Q: What does r2SCAN+rVV10 give for TcCs₂Cl₄F₂ in C2/m?
A: The m*_DOS (electrons) is 19 m₀, the electron effective density of states (Nc) at room temperature is 2.1e+21 per cm³, the ΔE to next CB (same spin) is 0.46 eV, the effective mass (holes) is 9.6 m₀, the DOS effective mass m*_DOS (holes) is 11 m₀ and the 300 K effective density of valence-band states NV is 9.7e+20 per cm³.